## ScAlSb2S6 (R3m)
DFT (LDA) results
direction-averaged hole mass mh (harmonic mean): 0.436 mₑ

## ordered Mg0.5Zn0.5O (R3m), -0.5% biaxial strain parallel to (0001)
DFT-PBEsol results
E_strained − E_unstrained: 0.661 meV per atom
average in-plane stress (tensile positive): -1.267 GPa

## HfGaAl2 (I4/mmm)
DFT-HSE06 results
bulk elastic modulus: 113 GPa

## La2Zn2PSbO2 (P4mm), +1.5% uniaxial strain along [100]
DFT (LDA) results
cell volume per atom: 18.8 Å^3/atom

## Zr3Ir2NiZnAl2 (Amm2)
DFT-PBEsol results
remark: without LO-TO splitting
ω_max(Γ): 311 cm^-1

## ordered Ga0.5Al1.5NP (Pm), uniaxial strain ∥ [001]: +3%
PBEsol on HSE06 bands + SOC results
electron mobility averaged over all directions at 300 K: 862.2 cm² V⁻¹ s⁻¹
longitudinal electron mobility (parallel to stress, 300 K): 851.4 cm² V⁻¹ s⁻¹
average μe perpendicular to the stress direction at T = 300 K: 867.6 cm² V⁻¹ s⁻¹
hole mobility μh at 300 K (averaged over directions): 131.5 cm² V⁻¹ s⁻¹
300 K mobility of holes in the loading direction: 13.23 cm² V⁻¹ s⁻¹
μp (⊥ stress, avg., 300 K): 190.6 cm² V⁻¹ s⁻¹

## Ta2Zr3VN6 (P-6m2)
DFT-PBEsol results
remark: without LO-TO splitting
ω_max(Γ): 665 cm^-1

## Mg3Zr2Ru (P4/mmm)
r2SCAN+SOC results
cell volume per atom: 20.7 Å^3/atom

## TiTa2Mo (Fm-3m)
optB88-vdW results
density of states within about 0.2 eV of the Fermi energy: 1.506 states/eV per atom
average electron speed at the Fermi level: 4.434 10⁵ m/s

## Cu2CdGeSeS3 (P1)
DFT-HSE06 results
computed bandgap: 1.45 eV

## Fe5Ga (Cmmm), +1.6% biaxial strain in the (001) plane
DFT-PBEsol results
magnetic moment: 1.79 μ_B/atom

## ZnZrO3 (Pnma)
DFT-HSE06 results
computed Eg^dir: 4.846 eV